DFT results

compound	space group	theory	shear modulus (Hill average) [GPa]	Young's modulus (Hill average) [GPa]	elastic constant C11 [GPa]	elastic constant C12 [GPa]	elastic constant C13 [GPa]	elastic constant C33 [GPa]
Pd4AuZn5	P4/mmm	PET-OMat-S (machine-learned potential)	37.84	103.5	177.1	96.75	120.8	145.1